Calculations on the band of the O-H stretch of weakly hydrogen-bonded OH bonded to Si (one mode per cell) at the reacting site before the step O-MoOCl3* + H2S → O-MoOCl2(SH)* + HCl (earlier: MoOCl4 binds at O-H and loses Cl as HCl) on hydroxylated α-cristobalite SiO$_{2}$(101) (single silanols, 4.9 OH/nm²) (cell area 1.6 nm²) with DFT-PBEsol (remark: not checked against measurements) yield an IR intensity per cell from the dynamic dipole normal to the surface of 50 km/mol.